First-principles data

At the hybrid DFT (HSE06) level, Cl substituting for O in Al₇Sr₆O₁₆F (#122) (site 16e at 0.07 0.19 0.31) shows a (+/0) defect level above the top of the valence band of 4.06 eV, a (+/0) defect level below the bottom of the conduction band of 1.20 eV, a (0/−) defect level above the top of the valence band of 4.12 eV and a (0/−) defect level below the bottom of the conduction band of 1.15 eV.
At the r2SCAN with HSE06 band edges level, antisite F on the Cl sublattice in PbFCl-type strontium chloride fluoride shows a (0/−) defect level above the top of the valence band of 7.22 eV and a (0/−) defect level below the bottom of the conduction band of 0.15 eV.
According to hybrid DFT (HSE06), interstitial Ru in ZrO2 (Pca21) (remark: further charges may be stable) has a (4+/3+) defect level above the top of the valence band of 1.00 eV, a (4+/3+) defect level below the bottom of the conduction band of 4.51 eV, a (3+/2+) defect level above the top of the valence band of 1.78 eV, a (3+/2+) defect level below the bottom of the conduction band of 3.73 eV, a (2+/0) defect level above the top of the valence band of 3.61 eV and a (2+/0) defect level below the bottom of the conduction band of 1.90 eV.
At the hybrid DFT (HSE06) level, a complex of an interstitial Cu atom and Zn substituting for Al in alpha-aluminum(III) oxide (remark: the host may rearrange around Zn_Al–Cu_i(-2); Zn_Al–Cu_i can rearrange into a lower defect) shows a (0/2−) defect level above the top of the valence band of 7.53 eV and a (0/2−) defect level below the bottom of the conduction band of 0.57 eV.